Calculated properties

Formula; System; Theory; Remark; Energy of the same dissociation (from the separated reactants to its lowest product found, which may be bonded otherwise than in the equation) [eV]
Ir(111) at zero adsorbate coverage; etch step HBr(g) → Br (on 3 Ir) + H (on 1 Ir) (HBr breaking its H-Br bond), 1.02 nm² surface cell; RPBE//r2SCAN+rVV10; not checked against measurements; -0.96